First-principles data

## bare, unpassivated (110) RuAl, surface Ru atom (bonded to 6 Al and 4 Ru, and to C and O of the adsorbate; 0.1 Å above the adsorbate-free surface's top heavy atom) beside intact adsorbed HCHO, coverage = 1.00/nm2
PBEsol ΔSCF on r2SCAN+rVV10 geometries results
remark: its lab check passed, but had no case like this; its calibration, in a metal, may not carry over
core-level Ru 3d5/2 binding energy (from the Fermi level, calibrated to one measured line): 278.98 eV

## Ru(0001) with one fcc-bound H atom per top-layer Ru atom, surface Ru atom (bonded to 2 H and 9 Ru, and to C of the adsorbate; level with the adsorbate-free surface's top heavy atom; one of 3 alike) beside intact adsorbed CH2, coverage = 0.99/nm2
PBEsol ΔSCF on r2SCAN+rVV10 geometries results
remark: a bond of the surface opens
core-level Ru 3d5/2 binding energy (from the Fermi level, calibrated to one measured line): 279.91 eV
core-level Ru 3d5/2 binding-energy shift (relative to the substrate's own line): -0.08 eV